Calculations on nickel on the gold site in CaAu2Al in P63/mmc (dopant: Ni, 25%) with WC yield a density of states within about 0.4 eV of the Fermi level of 0.483 states/eV per atom.
With rev-vdW-DF2, we obtain for Hf2TiVO8 in Pmmm a density of states within about 0.4 eV of the Fermi level of 0.230 states/eV per atom, a spin polarisation near the Fermi level of 95.46 % and a largest spin moment on one atom of 1.013 μB.
With HSE06, we obtain for neutral gold on the gallium site (5-fold site) in Sr2ScAu4Ga3 in P-4m2 (simulation box of 30 atoms) a density of states within about 0.4 eV of the Fermi level of 0.421 states/eV per atom.
With HSEsol, we obtain for indium on the nickel site in epsilon-FeSi-type NiSi (substituted fraction x = 1/16) a density of states within about 0.4 eV of the Fermi level of 0.219 states/eV per atom.